First-principles data

Formula	Symmetry	Case	Theory	Remark	Result
ScBe2C2	P-3m1	-	DFT (r2SCAN)	-	net magnetization 0.00 Bohr magnetons per atom
TbCuTe2	P3m1	-	r2SCAN+rVV10	4f levels left out	calculated bandgap energy 0.71 eV
CuPtO2	Pmna	-	r2SCAN+rVV10	-	V/N 11.7 Å³ per atom
MnCrVO6	P21	-	r2SCAN+U	-	modulus of elasticity in shear 92 GPa; Young's modulus 238 GPa
Cu2In6O5Br5	Immm	-	DFT (r2SCAN)	-	net magnetization 0.00 Bohr magnetons per atom
Ra2SiO4	Pnma	-	DFT (r2SCAN)	-	calculated smallest valence-to-conduction band separation at the same k-point 5.02 eV
TiMo2C2	Cmcm	-	DFT (r2SCAN)	-	net magnetization 0.00 Bohr magnetons per atom
ScGaTi2Sn2Nb2O16	P2	(1 0 0) face	DFT (r2SCAN)	-	specific surface energy 1.82 J m⁻²